DFT results

[DFT-LDA] Al1 La1 Sn1 (P-6m2) (remark: doubtful): mean carrier speed at the Fermi energy = 3.555 10⁵ m/s
[DFT (r2SCAN)] As2 Hg3 In3 P1 Se3 (Cm), +1.5% isotropic strain within the (010) plane: calculated Eg = 0.0 eV